{"formula": "Sr2MgNSb", "sg": "P4/mmm", "xc": "DFT (r2SCAN)", "remark": "doubtful: the cell and its end members may not have kept one structure", "E_mix (ref. Sr3NSb and Mg3NSb, both Pm-3m) [meV atom⁻¹]": 34.90}
{"formula": "Sr5MgN2Sb2", "sg": "I4/mmm", "xc": "DFT (r2SCAN)", "remark": "doubtful: the cell and its end members may not have kept one structure", "E_mix (ref. Sr3NSb and Mg3NSb, both Pm-3m) [meV atom⁻¹]": 13.34}